Within r2SCAN, rhombohedral ordered Hg₀.₅Cd₀.₅Te in R3m, #160 is found to have an ε_elec from r2SCAN of 11.53.

monoclinic V₂ZnO₆ in C2/m, #12 was studied in r2SCAN, where its ε_elec from r2SCAN equals 4.46.